{"formula": "a shorted capacitor of wurtzite Al0.67Sc0.33N (0001) between Mo(110) electrodes", "case": "8 cation planes thick, ordered alloy with zigzag chains of the rarer cation, bcc Mo strained to fit the film, abrupt single-domain model, polarized from bottom to top, with one N vacancy in the layer of cation plane 5 from the bottom, one per 83 Å², neutral cell", "xc": "PBEsol on r²SCAN+rVV10 geometries", "remark": "not checked against measurements", "uncorrected vacancy formation energy referenced to N2 at 0 K [eV]": 4.29}
{"formula": "polar orthorhombic Hf0.5Zr0.5O2(111) thin film (space group Pca2_1) with iridium (111) top and bottom electrodes shorted together", "case": "6 cation planes thick, ordered alloy, fcc Ir strained to fit the film, abrupt single-domain model, polarization counted from cubic fluorite, polarized from bottom to top, with one O vacancy just above cation plane 5 from the bottom (by its place in the cubic fluorite), on a site that is threefold in the bulk, one per 45 Å², neutral cell", "xc": "LDA on r²SCAN+rVV10 geometries", "remark": "not checked against measurements; the vacancy moved to another sort of site, and these values are for that one", "uncorrected vacancy formation energy referenced to O2 at 0 K [eV]": 3.51}